Calculated properties

LDA gives AgInCr₄Se₈ (#216) a maximum atom-resolved spin moment of 3.273 μB.
PET-MAD-S 1.6 (machine-learned potential) gives a neutral vacant N site (next to 2 Ta and 4 W) in TaWN₂ (#44) (32-atom cell, μ_i = μ_i(pure element)) a ΔE_f of 1.32 eV.
LDA gives Zr₃Pd₄Si₂ (#189) an electronic density of states near the Fermi level (within about 0.4 eV) of 0.583 states/eV per atom.
LDA gives the (11-20) surface plane of ordered In₀.₅Al₀.₅P (#156) (film 18.0 angstroms in thickness) an E_vac − E_CBM of 4.19 eV.
PBE gives a neutral vacant N site (next to 3 Nb and 2 Ta) in ordered Ta₀.₅Nb₀.₅N (#157) (36-atom simulation cell) a mean outward NN displacement Δr around the defect of -0.012 Å and a maximum atomic displacement in the host lattice of 0.077 Å.
PBEsol predicts that the (010) surface plane of MoAg (#11) (film 12.3 angstroms in thickness) has an electronic density of states near the Fermi level (within about 0.2 eV) of 0.712 states/eV per atom.
HSE06 predicts that the (010) surface plane of SnGeSi₄ (#44) (hydrogen-terminated film, 4.0 Å thick) has an E_vac − E_CBM of 2.93 eV.
PBE gives the (001) surface plane of monteponite (cadmium oxide) (film 16.5 angstroms in thickness) (remark: doubtful: it includes the strain energy of another functional's geometry) a surface energy σ of 0.45 J m-2. As measured, CdO (Fm-3m) has a mean surface energy of 0.5 J/m² (rough surface enthalpy from heat of dissolution of powder, heat of solution calorimetry).